Calculated properties

At the DFT (r2SCAN) level, LiBaAsP<sub>6</sub> in No. 2 shows a density of 3.02 g/cm^3, an energy relative to competing phases of 35 meV/atom and a cohesive energy E<sub>c</sub> of 3.49 eV per atom. At the DFT (PBEsol) level, KCaBi in No. 129 (temperature: 300) shows a lattice thermal conductivity along the most conductive direction at room temperature from the Boltzmann transport equation with PBEsol of 1.20 W/m-K, a phonon thermal conductivity κ<sub>ph</sub> in the direction where it is lowest, from the Boltzmann equation with the PBEsol functional at room temperature of 0.64 W/m-K, a κ<sub>L</sub>,max/κ<sub>L</sub>,min at room temperature from the PBEsol phonon BTE of 1.88, an average lattice thermal conductivity of the isotopically pure crystal at room temperature (BTE, PBEsol) of 1.03 W/m-K, a mean frequency-normalised phonon broadening at room temperature from Boltzmann transport with the PBEsol functional of 5.5 % and a phonon mean free path at 50% cumulative lattice thermal conductivity at room temperature (BTE, PBEsol) of 10.7 nm. At the DFT (r2SCAN) level, SrMgSi in No. 62 shows a net magnetic moment μ of 0.00 μ_B/atom. According to DFT (PBE), Na<sub>3</sub>TaS<sub>4</sub> in No. 217 has a net magnetic moment μ of 0.00 μ_B/atom. At the r2SCAN+U level, La<sub>2</sub>MnCrO<sub>6</sub> in No. 12 shows a net magnetic moment μ of 0.00 μ_B/atom. At the DFT (r2SCAN) level, Mn<sub>2</sub>SiP<sub>3</sub> in No. 44 shows a net magnetic moment μ of 0.00 μ_B/atom. According to hybrid DFT (HSE06), Bi<sub>4</sub>GeS<sub>7</sub> in No. 164 has a calculated E<sub>g</sub>^dir of 1.31 eV. At the HSEsol level, CaLuCuS<sub>3</sub> in No. 11 shows a calculated band gap of 1.59 eV. According to r2SCAN+rVV10, CsPF<sub>6</sub> in No. 225 has a volume per atom of 24.1 Å3/atom. According to r2SCAN+U, MgMo<sub>2</sub>O<sub>4</sub> in No. 227 has a largest local moment of 1.75 μ_B and a volume magnetization μ<sub>0M</sub> of 0.00 T. At the hybrid DFT (HSE06) level, Mg<sub>4</sub>TiSi<sub>3</sub>O<sub>12</sub> in No. 1 shows a calculated E<sub>g</sub>^dir of 5.93 eV, a density of 3.32 g/cm^3 and an energy relative to competing phases of 40 meV/atom. At the DFT (r2SCAN) level, Mn4O3F5 in Imm2 shows a density of 4.40 g/cm^3, an energy relative to competing phases of 36 meV/atom, a cohesive energy E<sub>c</sub> of 4.68 eV per atom and an electronic density of states at the Fermi level N(E<sub>F</sub>) of 0.14 per eV per atom. According to DFT (r2SCAN), a (11-20)-oriented surface of CsAsF<sub>6</sub> in No. 156 (atoms: as cut) has an ionization potential (semilocal DFT) of 9.79 eV and a semi-local DFT electron affinity (EA) of 2.83 eV. According to DFT (PBEsol), CsTaB<sub>2</sub>O<sub>6</sub> in No. 38 has a net magnetic moment μ of 0.00 μ_B/atom. At the hybrid DFT (HSE06) level, CrO<sub>2</sub>F<sub>2</sub> in No. 14 shows a calculated band gap of 4.21 eV. At the DFT (PBE) level, ZrTiW in Imma shows a modulus of rigidity (G) of 36 GPa and a modulus of elasticity of 100 GPa. At the r2SCAN+rVV10 level, HoOF in No. 166 (remark: 4f moments left out) shows a net magnetic moment μ of 0.00 μ_B/atom. At the DFT (PBE) level, CoAl<sub>2</sub>CrO<sub>6</sub> in No. 146 shows a net magnetic moment μ of 0.30 μ_B/atom. According to r2SCAN+U, TbMnWO<sub>6</sub> in No. 4 has a density of 7.44 g/cm^3 and an energy relative to competing phases of 52 meV/atom. According to DFT (r2SCAN), NaAgF<sub>3</sub> in No. 15 has a net magnetic moment μ of 0.00 μ_B/atom. At the r2SCAN+rVV10 level, Pb<sub>2</sub>OF<sub>2</sub> in No. 62 shows a net magnetic moment μ of 0.00 μ_B/atom. According to r2SCAN+rVV10, CsTlCd<sub>3</sub>Te<sub>4</sub> in No. 46 has a volume per atom of 36.0 Å3/atom. According to DFT (r2SCAN), CuMnSeI in I212121 has a largest altermagnetic splitting between spin-up and spin-down bands of 0.29 eV, an avg. altermagnetic splitting ΔE<sub>avg</sub> of 0.062 eV and a stabilization energy of the best altermagnetic state over the best non-altermagnetic state of 10.7 meV per magnetic atom. According to hybrid DFT (HSE06), Li<sub>3</sub>TaS<sub>4</sub> in No. 31 has an E<sub>f</sub> of -1.31 eV per atom.